DFT results

[PBEsol] (100) Sr₂NbO₄ surface (space group I4/mmm), thickness t = 4.0 Å: E_vac − EF = 2.28 eV